{"compound": "Zn₃Pt₂RhZrY₂", "space_group": "Amm2", "method": "DFT (r2SCAN)", "Vzz(Pt) [×10²¹ V/m²]": 20.6, "asymmetry parameter of the electric field gradient at Pt": 0.95}
{"compound": "Mo₃WSe₈", "space_group": "P6̄m2", "system": "p-type transport", "method": "r2SCAN+SOC", "remark": "The undoped crystal's own electrons and holes change the coefficient by 10 μV/K or more up to 10¹⁸ per cm³ at 900 K, and the second set's often at heavier doping and lower temperature too. Those values hang on the gap, and on giving electrons and holes the same relaxation time. r2SCAN usually makes a gap too narrow", "maximum S²σ/τ at 600 K for abs(S) ≥ 100 μV/K [×10¹⁰ W/(m K² s)]": 12}
{"compound": "anatase titania", "space_group": "I4₁/amd", "system": "Ni in an interstitial position (Niᵢ)", "method": "r2SCAN with HSE06 band edges", "full width at half maximum of the emission band at 300 K for electron capture at charge +3 [eV]": 0.55}
{"compound": "FeAg₂F₅", "space_group": "Immm", "method": "r2SCAN+SOC", "orbital moment μL of Fe for spins parallel to [0.04 1 0] [Bohr magnetons]": 0.014, "μ_orb of Fe (spins ∥ c) [Bohr magnetons]": 0.013}
{"compound": "Zn₃Ba₄F₁₄", "space_group": "P6̄2m", "method": "DFT (r2SCAN)", "remark": "signs depend on the cell's orientation", "ionic Pockels tensor component r11^ion [pm/V]": -0.12}
{"compound": "Cs2Cu2AuI6", "space_group": "C2/m", "method": "r2SCAN+rVV10 shifted to the HSE06 gap", "absorption coefficient at 589 nm from direct transitions [per μm]": 11}
{"compound": "Pt₃Ba₈S", "space_group": "R3̄m", "method": "r2SCAN+rVV10", "plasma energy [eV]": 1.93, "Fermi velocity vF (rms) [×10⁵ m/s]": 3.26, "resistivity–mean free path product (ρλ) [×10⁻¹⁶ Ω m²]": 44.6, "minimum plasma energy ħω_p [eV]": 1.93, "ħω_p (max) [eV]": 1.94, "resistivity scaling figure of merit ρλ for the best axis [×10⁻¹⁶ Ω m²]": 43.2}
{"compound": "PtF₄ (platinum tetrafluoride)", "space_group": "Fdd2", "system": "Mn substituting for Pt (Mn(Pt)), defect formation energy minimized over growth conditions", "method": "r2SCAN with HSE06 band edges", "midgap formation energy [eV]": 0.03}
{"compound": "PtTa₂Te₇", "space_group": "C2/m", "method": "r2SCAN+rVV10", "Vzz(Pt) [×10²¹ V/m²]": 5.19, "asymmetry parameter of the electric field gradient at Pt": 0.95}
{"compound": "Sn₂AuMgBa", "space_group": "I4̄m2", "system": "197Au Mössbauer spectrum", "method": "DFT (r2SCAN)", "electric quadrupole splitting at the gold nucleus [mm/s]": -0.51, "Vzz(Au) [×10²¹ V/m²]": -4.81, "asymmetry parameter of the electric field gradient at Au": 0.00}
{"compound": "CaZnFeAs₂O₁₀", "space_group": "P1̄", "method": "hybrid DFT (HSE06)", "computed energy gap [eV]": 2.58}
{"compound": "hexagonal GeSb2Te4", "space_group": "R-3m", "method": "r2SCAN+SOC", "remark": "The undoped crystal's own electrons and holes change the coefficient by 10 μV/K or more up to 10¹⁸ per cm³ at 300 K, up to 10¹⁹ at 600 K and up to 10²⁰ at 900 K, and the second set's often at heavier doping and lower temperature too. Those values hang on the gap, and on giving electrons and holes the same relaxation time. r2SCAN usually makes a gap too narrow. HSE06 gives these bands a gap of 0.21 eV", "Seebeck coefficient at zero doping and T = 300 K [μV K⁻¹]": 17, "Seebeck coefficient at zero doping and T = 600 K [μV K⁻¹]": 49, "Seebeck coefficient at zero doping and T = 900 K [μV K⁻¹]": 37}